GaAl5As4Sb2 in P2, Be substituting for Al (site 1 of 3), 1 in 10; PET-OMAD-S (machine-learned potential); ΔE_sub: 0.78 eV
B2 PdIn, Si substitutional on Pd (Si_Pd), 1 in 16; GGA-PBEsol; ΔE_sub: 2.39 eV
Ta4V2C3 in P3m1, Mn substituting for Ta (site 3 of 4), 1 in 16; r²SCAN; ΔE_sub: 1.42 eV
Fe₅Si₃ in P6₃/mcm, Li substitutional on Si (Li_Si), 1 in 12; r²SCAN (remark: doubtful: the reference from which the result counts may be unsound); ΔE_sub: 1.56 eV
Ba₂TiSnO₆ in Pmm2, S substitutional on O (S_O) (site 1 of 5), 1 in 24; r²SCAN+rVV10; ΔE_sub: 3.94 eV
5H-CaAlSi, Ti substitutional on Ca (Ti_Ca) (site 3 of 3), 1 in 15; HSE; ΔE_sub: 1.32 eV
titanium aluminium carbide 312 in P6₃/mmc, Cl substitutional on C (Cl_C), 1 in 16; GGA-PBEsol; ΔE_sub: 1.22 eV
ordered AgGaSe₀.₅Te₁.₅ in C2, P substitutional on Te (P_Te) (site 2 of 2), 1 in 12; MACE-MPA-0 (machine-learned potential); ΔE_sub: 0.59 eV
Pt9AgCu2 in P4/mmm, Pb substituting for Ag, 1 in 4; SOGGA (remark: doubtful: it includes the strain energy of another functional's geometry); ΔE_sub: -0.03 eV
Cu₃AsS₄ in P-43m, Sb substitutional on As (Sb_As), 1 in 4; r²SCAN; ΔE_sub: -0.28 eV
1T-vanadium(IV) selenide, Sn substitutional on Se (Sn_Se), 1 in 18; BEEF-vdW (remark: doubtful: it includes the strain energy of another functional's geometry); ΔE_sub: 0.98 eV
Au₄Sn₂Sb in P2₁/m, Ag substitutional on Au (Ag_Au) (7-fold site), 1 in 16; OFR2 (remark: doubtful: it includes the strain energy of another functional's geometry); ΔE_sub: 0.39 eV
Ta₃MoN₄ in P2/m, C substitutional on N (C_N) (next to 1 Mo and 5 Ta), 1 in 16; HSE (remark: doubtful: it includes the strain energy of another functional's geometry); ΔE_sub: 1.04 eV
In3Te4 in R-3m, Bi substituting for In (site 1 of 2), 1 in 12; vdW-DF3-opt1 (remark: doubtful: it includes the strain energy of another functional's geometry); ΔE_sub: 0.39 eV
NiAs-type AlP in P63/mmc, Se substituting for P, 1 in 18; HSE (remark: doubtful: it includes the strain energy of another functional's geometry); ΔE_sub: -0.99 eV
Cr3C2 in R-3c, Fe substituting for Cr, 1 in 24; PET-OMat-S (machine-learned potential); ΔE_sub: 0.57 eV